- amorphous HfO2 with 6.7 OH per nm², reaction O-H* + Mo(NtBu)2(NMe2)2 → O-Mo(NtBu)(NHtBu)(NMe2)2* (Mo(NtBu)2(NMe2)2 = bis(tert-butylimido)bis(dimethylamido)molybdenum), 2.39 nm² cell, gas at 10 Pa: transition-state theory on rev-vdW-DF2//r2SCAN+rVV10 (remark: this method missed its lab check on sticking probabilities; one patch of a glass that a learned potential made; the product can fall back, so it assumes a further step that takes 1 s; with estimated vibrations) log10 of the net rate per site in s⁻¹, ignoring competing reactions (150 °C) 0.2, log10 of the net rate per site in s⁻¹, ignoring competing reactions (250 °C) -3.6, log10 of the net rate per site in s⁻¹, ignoring competing reactions (350 °C) -6.2, log10 of the net rate per site in s⁻¹, ignoring competing reactions (450 °C) -8.1
- bare Mo(110), reaction [C4H9S]* + MoF6 → F* + [C4H9S]MoF5* at a full inhibitor layer of butanethiol (bound by BuSH → C4H9S* + ½ H2; 5.9 per nm²), 1.54 nm² cell, gas at 10 Pa: transition-state theory on r2SCAN+rVV10 (remark: not checked against measurements; each molecule is taken to wait as the bound ion; from a constrained structure, not a true saddle; the adsorbed precursor is ionized, so this holds only at about one per cell; the product can fall back, so it assumes a further step that takes 1 s; the top may be a constrained point on the way into the layer; with estimated vibrations) log10 of the net rate per site in s⁻¹, ignoring competing reactions (250 °C) -4.2, log10 of the net rate per site in s⁻¹, ignoring competing reactions (400 °C) -1.5, log10 of the net rate per site in s⁻¹, ignoring competing reactions (550 °C) -3.0
- amorphous SiO$_2$ surface with an OH density of 4.1 nm⁻², reaction O-[C10H23Si]* + Ru(EtCp)2 → O-Ru(EtCp)* + [C10H23Si]EtCp (Ru(EtCp)2 = bis(ethylcyclopentadienyl)ruthenium) at a full inhibitor layer of (dimethylamino)dimethyl(octyl)silane (bound by SiMe2(nOct)(NMe2) + H* → SiC10H23* + C2H7N; 2.8 per nm²), 1.45 nm² supercell, gas pressure 10 Pa: transition-state theory on rev-vdW-DF2//r2SCAN+rVV10 (remark: not checked against measurements; a structure isn't fully relaxed; from a constrained structure, not a true saddle; one patch of a glass that a learned potential made; the final products' energy is unknown; the slab has a lower form; with estimated vibrations) log10 of the net rate per site in s⁻¹, ignoring competing reactions (150 °C) -58.7, log10 of the net rate per site in s⁻¹, ignoring competing reactions (250 °C) -48.2, log10 of the net rate per site in s⁻¹, ignoring competing reactions (350 °C) -40.9
- clean Ru(0001), reaction Ru(EtCp)2 → C14H17Ru* + H* (by C-H scission; Ru(EtCp)2 = bis(ethylcyclopentadienyl)ruthenium) at a full inhibitor layer of acetone (bound by acetone → C3H5O* + ½ H2; 4.4 per nm²), less one molecule per cell,, 1.57 nm² supercell, gas pressure 10 Pa: transition-state theory on rev-vdW-DF2//r2SCAN+rVV10 (remark: not checked against measurements; an unconfirmed saddle; assumes that the H is carried off; the inhibitors move aside, over an unknown barrier; with estimated vibrations) log10 of the net rate per site in s⁻¹, ignoring competing reactions (150 °C) 2.6, log10 of the net rate per site in s⁻¹, ignoring competing reactions (250 °C) 1.8, log10 of the net rate per site in s⁻¹, ignoring competing reactions (350 °C) 1.3
- bare Cu(111), reaction [C6H6N]* + CoCp(CO)2 → C5H5* + [C6H6N]Co(CO)2 (CoCp(CO)2 = dicarbonyl(cyclopentadienyl)cobalt) at a full inhibitor layer of aniline (bound by aniline → C6H6N* + ½ H2; 5.4 per nm²), 1.48 nm² cell, gas at 10 Pa: transition-state theory on rev-vdW-DF2//r2SCAN+rVV10 (remark: not checked against measurements; from a constrained structure, not a true saddle; the final products' energy is unknown; the top may be a constrained point on the way into the layer; with estimated vibrations) log10 of the net rate per site in s⁻¹, ignoring competing reactions (150 °C) -83.2, log10 of the net rate per site in s⁻¹, ignoring competing reactions (250 °C) -67.6, log10 of the net rate per site in s⁻¹, ignoring competing reactions (350 °C) -56.9
- pristine TiN(100), reaction [C6H9]* + RuO4 → [C6H9]O2RuO2* at a full inhibitor layer of 1-hexyne (bound by BuCCH → C6H9* + ½ H2; 5.6 per nm²), 1.78 nm² supercell, gas pressure 10 Pa: transition-state theory on r2SCAN+rVV10 (remark: not checked against measurements; from a constrained structure, not a true saddle; its electronic state is in doubt; other bonds change too; the adsorbed precursor is ionized, so this holds only at about one per cell; the rate leaves out the wait in a deeper state, so may be far too fast; the top may be a constrained point on the way into the layer; with estimated vibrations) log10 of the net rate per site in s⁻¹, ignoring competing reactions (150 °C) 4.3, log10 of the net rate per site in s⁻¹, ignoring competing reactions (250 °C) 4.2, log10 of the net rate per site in s⁻¹, ignoring competing reactions (350 °C) 4.2
- w-CoO(0001) with a bridging OH density of 5.7 × 10¹⁴ cm⁻² (Co native oxide model), reaction MoO2Cl2 → MoO2Cl* + Cl* at a full inhibitor layer of aniline (bound by aniline + OH* → C6H6N* + H2O; 3.6 per nm²), 1.40 nm² supercell, gas pressure 10 Pa: transition-state theory on optB88-vdW//r2SCAN+rVV10 (remark: not checked against measurements; a higher saddle may lie on the way; from a constrained structure, not a true saddle; the product can fall back, so it assumes a further step that takes 1 s; this method nearly closes the oxide's gap; with estimated vibrations) log10 of the net rate per site in s⁻¹, ignoring competing reactions (250 °C) -1.9, log10 of the net rate per site in s⁻¹, ignoring competing reactions (400 °C) -1.3, log10 of the net rate per site in s⁻¹, ignoring competing reactions (550 °C) -2.0
- bare W(110), reaction [C4H9S]* + Mo(cht)(CO)3 → [C4H9S]Mo(cht)(CO)2* + CO (Mo(cht)(CO)3 = tricarbonyl(cycloheptatriene)molybdenum) at a full inhibitor layer of butanethiol (bound by BuSH → C4H9S* + ½ H2; 6.1 per nm²), 1.48 nm² cell, gas at 10 Pa: transition-state theory on optB88-vdW//r2SCAN+rVV10 (remark: not checked against measurements; from a constrained structure, not a true saddle; its electronic state is in doubt; the final products' energy is unknown; with estimated vibrations) log10 of the net rate per site in s⁻¹, ignoring competing reactions (150 °C) -93.1, log10 of the net rate per site in s⁻¹, ignoring competing reactions (250 °C) -76.2, log10 of the net rate per site in s⁻¹, ignoring competing reactions (350 °C) -64.7
- amorphous Al2O3 with 7.2 OH per nm², reaction O-H* + MoF6 → O-MoF5* + HF at a full inhibitor layer of ethanol (bound by EtOH + OH* → C2H5O* + H2O; 5.4 per nm²), 1.11 nm² cell, gas at 10 Pa: transition-state theory on r2SCAN+rVV10 (remark: not checked against measurements; from a constrained structure, not a true saddle; one patch of a glass that a learned potential made; the slab has a lower form; with estimated vibrations) log10 of the net rate per site in s⁻¹, ignoring competing reactions (250 °C) 1.0, log10 of the net rate per site in s⁻¹, ignoring competing reactions (400 °C) 0.6, log10 of the net rate per site in s⁻¹, ignoring competing reactions (550 °C) 0.3
- clean Pt(111), reaction C5H4N* + H2O → pyridine + OH* at a full inhibitor layer of pyridine (bound by pyridine → C5H4N* + ½ H2; 4.2 per nm²), 1.67 nm² supercell, gas pressure 10 Pa: transition-state theory on rev-vdW-DF2//r2SCAN+rVV10 (remark: r2SCAN+rVV10 missed its lab check on layers' densities and losses; the loss may only thin the layer) log10 of the net rate per site in s⁻¹, ignoring competing reactions (150 °C) -15.2, log10 of the net rate per site in s⁻¹, ignoring competing reactions (250 °C) -12.1, log10 of the net rate per site in s⁻¹, ignoring competing reactions (350 °C) -10.0, log10 of the net rate per site in s⁻¹, ignoring competing reactions (450 °C) -8.5
- hydroxylated monoclinic ZrO2(-111), with 4.5 bridging OH per nm², carrying the product of Ru(chd)(CO)3 → Ru(chd)(CO)2* + CO, reaction Ru(chd)(CO)2* + H2 → Ru(chd)(CO)2(H2) (which leaves the surface), 1.33 nm² supercell, gas pressure 10 Pa: transition-state theory on HSE06-D3(BJ)//r2SCAN+rVV10 (remark: not checked against measurements) log10 of the net rate per site in s⁻¹, ignoring competing reactions (150 °C) -4.6, log10 of the net rate per site in s⁻¹, ignoring competing reactions (250 °C) -2.9, log10 of the net rate per site in s⁻¹, ignoring competing reactions (350 °C) -1.7, log10 of the net rate per site in s⁻¹, ignoring competing reactions (450 °C) -0.9
- 2×1 reconstruction of the Si$_{0.5}$Ge$_{0.5}$ (100) surface terminated with one hydrogen per dimerized atom, reaction Ge-H* + MoO2Cl2 → Ge-(MoO2Cl2·H)*, 1.22 nm² supercell, gas pressure 10 Pa: transition-state theory on HSE06-D3(BJ)//r2SCAN+rVV10 (remark: r2SCAN+rVV10 missed its lab check on sticking probabilities; one random arrangement of the alloy; the product can fall back, so it assumes a further step that takes 1 s; with estimated vibrations) log10 of the net rate per site in s⁻¹, ignoring competing reactions (150 °C) -9.2, log10 of the net rate per site in s⁻¹, ignoring competing reactions (250 °C) -10.1, log10 of the net rate per site in s⁻¹, ignoring competing reactions (350 °C) -10.6, log10 of the net rate per site in s⁻¹, ignoring competing reactions (450 °C) -11.0
- clean distorted cubic-phase TaN(100), reaction Ru(dmbd)(CO)3 → Ru(dmbd)(CO)2* + CO* (Ru(dmbd)(CO)3 = tricarbonyl(2,3-dimethylbutadiene)ruthenium), 1.54 nm² supercell, gas pressure 10 Pa: transition-state theory on r2SCAN+rVV10 (remark: this method missed its lab check on sticking probabilities; a lower path may exist; a structure isn't fully relaxed; an unconfirmed saddle; includes a rearrangement of the surface; its electronic state is in doubt; the adsorbed molecule has a nearly broken bond; the ideal slab's distortion is peculiar to this cell; the product can fall back, so it assumes a further step that takes 1 s; with estimated vibrations) log10 of the net rate per site in s⁻¹, ignoring competing reactions (150 °C) -6.8, log10 of the net rate per site in s⁻¹, ignoring competing reactions (250 °C) -5.4, log10 of the net rate per site in s⁻¹, ignoring competing reactions (350 °C) -4.4, log10 of the net rate per site in s⁻¹, ignoring competing reactions (450 °C) -3.7
- a-MoO$_3$ surface (4.1 OH nm⁻²) representing the native oxide of molybdenum, reaction O-H* + Ru(EtCp)2 → O-Ru(EtCp)* + EtCpH (Ru(EtCp)2 = bis(ethylcyclopentadienyl)ruthenium) at a full inhibitor layer of ethanol (bound by EtOH + OH* → C2H5O* + H2O; 3.4 per nm²), less one molecule per cell,, 1.46 nm² supercell, gas pressure 10 Pa: transition-state theory on optB88-vdW//r2SCAN+rVV10 (remark: not checked against measurements; a structure isn't fully relaxed; from a constrained structure, not a true saddle; one patch of a glass that a learned potential made; the adsorbed precursor is ionized, so this holds only at about one per cell; with estimated vibrations) log10 of the net rate per site in s⁻¹, ignoring competing reactions (150 °C) -4.6, log10 of the net rate per site in s⁻¹, ignoring competing reactions (250 °C) -3.4, log10 of the net rate per site in s⁻¹, ignoring competing reactions (350 °C) -3.1
- clean (010) surface of orthorhombic NiSi (Pnma, b < a and b < c), reaction [C6H5N]H* + Ru(EtCp)2 → [C6H5N]Ru(EtCp)* + EtCpH (Ru(EtCp)2 = bis(ethylcyclopentadienyl)ruthenium) at a full inhibitor layer of aniline (bound by aniline → C6H6N* + H*; 2.7 per nm²), less one molecule per cell,, 1.13 nm² supercell, gas pressure 10 Pa: transition-state theory on r2SCAN+rVV10 (remark: not checked against measurements; crowded by its periodic images; from a constrained structure, not a true saddle; the final products' energy is unknown; the slab has a lower form; with estimated vibrations) log10 of the net rate per site in s⁻¹, ignoring competing reactions (150 °C) -35.2, log10 of the net rate per site in s⁻¹, ignoring competing reactions (250 °C) -28.6, log10 of the net rate per site in s⁻¹, ignoring competing reactions (350 °C) -24.2
- non-crystalline RuO$_2$ skin on Ru(0001) carrying 3.8 OH groups per nm² (native oxide of ruthenium, modelled), reaction O-H* + MoO2Br2 → O-MoO2Br* + HBr, 1.57 nm² supercell, gas pressure 10 Pa: transition-state theory on optB88-vdW//r2SCAN+rVV10 (remark: r2SCAN+rVV10 missed its lab check on sticking probabilities; includes a change of the surface's moments; its electronic state is in doubt; one patch of a glass that a learned potential made; the adsorbed molecule has a nearly broken bond; the product isn't quite the equation's) log10 of the net rate per site in s⁻¹, ignoring competing reactions (150 °C) -0.2, log10 of the net rate per site in s⁻¹, ignoring competing reactions (250 °C) 3.0, log10 of the net rate per site in s⁻¹, ignoring competing reactions (350 °C) 4.0, log10 of the net rate per site in s⁻¹, ignoring competing reactions (450 °C) 4.0